ωB97M-V//r²SCAN+rVV10 run on F-covered monoclinic HfO₂(-111), 18.3 F atoms/nm², reaction HfBr* + F* + SiBr4(g) → HfBr2* + SiFBr3(g) at a top Hf atom (originally bonded to 6 F; already out on the surface, 6.3 Å from its lattice site), rebuilt surface structure, A_cell = 1.31 nm² (remark: not checked against measurements; the surface has many rebuilt forms, and lower ones may exist; the surface is metastable, as it has a lower form) finished: reaction energy for uptake of the ligand = -0.29 eV